Simulation summary

We ran r2SCAN+rVV10 on a rutile TiO₂ supercell (12 formula units) with 4 Zn and 8 Sb substituting for Ti atoms (lowest arrangement found, stress-free, space group P42/mnm) (remark: not checked against measurements) and found that its effective coordination number of Zn is 6, its maximum displacement d_max of Zn from its ideal site is 0.00 Å and its maximum displacement d_max of O from its ideal site is 0.06 Å.

We ran r2SCAN+rVV10 on rock salt ZnO with Se on 2.08% of the anion sites (stress-free, Zn48O47Se cell) and found that its effective coordination number of Zn is 5.9, its mean bond length at Zn sites is 2.134 Å, its effective coordination number of O is 5.9, its mean bond length at O sites is 2.132 Å, its effective coordination number of Se is 6.0 and its mean bond length at Se sites is 2.351 Å.